DFT results

We ran DFT (LDA) on monoclinic Sn₂SrTeS₂ in #5 (remark: doubtful: it includes the strain energy of another functional's geometry) and found that its excess enthalpy over a mechanical mixture of Immm SrSn₂Te₃ and Immm SrSn₂S₃ is 36.88 meV atom⁻¹.